{"formula": "interstitial-type Na defect near the boundary of a SiO2 layer on Si3N4", "case": "4.8 Å into the amorphous Si3N4 from interface 2, bonded to 1 H + 3 N at charge +1", "xc": "DFT (r2SCAN)", "remark": "one site in one model; shallow levels aren't counted", "charge state stable throughout the band gap of amorphous Si3N4 [e]": 1}